Computed values

C1 Cd1 F1 K1 O3 in #188 by DFT-r2SCAN => electron density of states mass 0.56 m_e, effective density of conduction states at 300 K 1.1e+19 per cm³, distance to the next conduction band 1.68 eV, hole mass 6.2 m_e, hole density of states mass 24 m_e, effective density of valence states at 300 K 3e+21 per cm³